Cd7Se2Te5 [C2/m]
functional: PBEsol
theoretical density: 7.312 g/cm³
avg. NN distance r_NN: 2.867 Å
a-axis lattice constant: 13.94 Å
unit-cell parameter b: 4.131 Å
unit cell dimension c: 12.54 Å
lattice angle β of the conventional cell: 95.46 degrees

monoclinic Cu4AlGaS6 [Cm, #8]
functional: r2SCAN+SOC
average DOS within approximately ±0.4 eV of the Fermi level: 0.514 states/eV per atom

Ga3BP4 [P-4m2], +2.25% biaxial strain in the (001) plane
functional: LDA
remark: without LO-TO splitting
highest-frequency Γ mode without LO–TO splitting: 621 cm⁻¹

tetragonal Nb3C2 [P4/mbm, #127]
functional: r²SCAN
E_f: -0.29 eV/atom

Ag2Ga2SSe3 [C2], -0.8% biaxial strain in the (001) plane
functional: r²SCAN
lowest optical phonon frequency at Γ (imaginary shown as negative): 22.32 cm⁻¹

Be2Cd2SeTe3 [Fmm2]
functional: PBEsol+D3(BJ)
remark: doubtful: it includes the strain energy of another functional's geometry
E_f: -0.30 eV/atom

CuAu-I-type MnPd, -1.5% uniaxial deformation along [110]
functional: SCAN
net magnetization: 0.00 Bohr magnetons per atom

orthorhombic Cd2Zn2S3Se [Pmm2, #25]
functional: SCAN
calculated minimum direct band gap: 1.577 eV

cubic CaZn2Sn [Fm-3m, #225]
functional: HSE06
remark: without LO-TO splitting
highest-frequency Γ mode without LO–TO splitting: 183 cm⁻¹

triclinic Ca2Br7Cl [P1, #1]
functional: r²SCAN
remark: doubtful: two programs disagree under PBEsol
CBM effective mass: 0.96 m0

trigonal BaZrAs2O8 [P-3, #147]
functional: HSE06
E_f: -2.32 eV/atom

Ba2CoAl [R3m]
functional: HSE06
remark: without LO-TO splitting
highest-frequency Γ mode without LO–TO splitting: 256 cm⁻¹

monoclinic In2Ga2Te3Se3 [Cm, #8]
functional: r2SCAN+rVV10
remark: doubtful: it includes the strain energy of another functional's geometry
E_f: -0.50 eV/atom

tetragonal Ca4AsSbO [I4mm, #107]
functional: HLE16
⟨ε_∞⟩: 7.377
mean long-wavelength refractive index: 2.716

rhombohedral Ca2HgZnS4 [R3m, #160]
functional: DD-r2SCANH
calculated minimum direct band gap: 2.543 eV

rhombohedral NaSbSe2 [R-3m, #166], in the NaGdSe2 lattice
functional: HSE06
remark: without LO-TO splitting
highest-frequency Γ mode without LO–TO splitting: 188 cm⁻¹

orthorhombic V6RuMo [Amm2, #38]
functional: PBEsol
average DOS within approximately ±0.2 eV of the Fermi level: 1.010 states/eV per atom
G_VRH: 64.55 GPa
Young's modulus (Voigt–Reuss–Hill average): 177.1 GPa
Poisson's ratio (Hill): 0.372
isotropic aggregate V_P: 6.323 km/s
v_t (polycrystal): 2.855 km/s

monoclinic Y6In2GaP3 [C2/m, #12], +1% (010) biaxial strain
functional: r2SCAN-L
mean atomic volume: 25.9 A^3/atom

monoclinic Mg4Te3S [Cm, #8]
functional: HSE06
theoretical density: 3.472 g/cm³
avg. NN distance r_NN: 2.629 Å
a-axis lattice constant: 16.30 Å
unit-cell parameter b: 4.440 Å
unit cell dimension c: 7.670 Å
lattice angle β of the conventional cell: 118.1 degrees

Co2Si [Fm-3m]
functional: PBEsol
remark: without LO-TO splitting
highest-frequency Γ mode without LO–TO splitting: 433 cm⁻¹

triclinic Co2AsPO8 [P-1, #2]
functional: LDA
CBM effective mass: 1.04 m0

ZrAuCuSn [F-43m]
functional: MACE-MPA-0 (machine-learned potential)
remark: without LO-TO splitting
highest-frequency Γ mode without LO–TO splitting: 138 cm⁻¹

SrVP2O8 [C2/m]
functional: TASK
net magnetization: 0.08 Bohr magnetons per atom

Fr2Cs3NaH6 [Cm]
functional: HISS
remark: without LO-TO splitting
highest-frequency Γ mode without LO–TO splitting: 786 cm⁻¹

InGa2NSb2 [Cm]
functional: revTPSS
calculated energy gap: 0.00 eV

Mg2CdHgSe4 [Pm]
functional: LDA
calculated minimum direct band gap: 0.710 eV

CsNaSn2O3 [C2]
functional: PBEsol
hole eff. mass (directional harmonic avg.): 0.660 m0
G_VRH: 6.69 GPa
Young's modulus (Voigt–Reuss–Hill average): 17.66 GPa
Poisson's ratio (Hill): 0.319
isotropic aggregate V_P: 2.396 km/s

BaSr2Al2MoO9 [P-3m1]
functional: rMS-RPBEl
ΔH_mix relative to Sr3Al2MoO9 (P-3m1) and Ba3Al2MoO9 (P-3m1): 7.546 meV per atom

trigonal Zn2MnI6 [P-31m, #162]
functional: HLE17
net magnetization: 0.55 Bohr magnetons per atom

trigonal LaAuSb [P3m1, #156]
functional: revTPSS
remark: doubtful: it includes the strain energy of another functional's geometry
E_f: -0.91 eV/atom

orthorhombic Pb2Nb2O7 [Cmc2_1, #36]
functional: HSE06
E_f: -2.20 eV/atom

half-Heusler ZrNiGe, +3% (001) biaxial strain
functional: SG4
E_strain: 25.36 meV per atom
mean biaxial stress (tension positive): 7.973 GPa